formula & system & method & remark & stable charge state across the a-InGaZnO$_{4}$ band gap [e] \\
\hline
an O vacancy with added 2 F near the interface of amorphous Al2O3 on amorphous InGaZnO4 & 1.6 Å into the amorphous InGaZnO4 from interface 2 & hybrid DFT (HSE06) & one site in one model; shallow levels aren't counted & 0.00 \\
an O vacancy with added Cl near the interface of amorphous SiO2 on amorphous InGaZnO4 (model 2) & 1.3 Å into the amorphous InGaZnO4 from interface 2 & HISS & one site in one model; shallow levels aren't counted & 1 \\
an O vacancy with added F near the interface of amorphous HfO2 on amorphous InGaZnO4 & 0.0 Å into the amorphous HfO2 from interface 1 & HISS & one site in one model; shallow levels aren't counted; includes a wider rearrangement of the stack & 1 \\